polar orthorhombic (Pca21) HfO<sub>2</sub> with 6.25% Ce on the cation sites, the dopants filling adjacent cation planes in turn, normal to the b axis, at zero stress, Hf<sub>30</sub>Ce<sub>2</sub>O<sub>64</sub> supercell without domain walls, tensor axes: 1 long axis, 3 along P (P = 0 in fluorite); r2SCAN+rVV10 (remark: not checked against measurements); elastic constant C<sub>11</sub> 396 GPa; elastic constant C<sub>22</sub> 407 GPa; elastic constant C<sub>33</sub> 392 GPa; elastic constant C<sub>23</sub> 134 GPa; elastic constant C<sub>13</sub> 119 GPa; elastic constant C<sub>12</sub> 157 GPa
Ca and Ti co-doped wurtzite AlN (16.7% and 16.7% of cation sites, respectively), (0001) film, -2% biaxial strain, one Al<sub>32</sub>Ca<sub>8</sub>Ti<sub>8</sub>N<sub>48</sub> SQS, single-domain; LDA (remark: not checked against measurements); elastic constant C<sub>11</sub> 300 GPa; elastic constant C<sub>12</sub> 152 GPa; elastic constant C<sub>13</sub> 128 GPa; elastic constant C<sub>33</sub> 274 GPa; elastic constant C<sub>44</sub> 71 GPa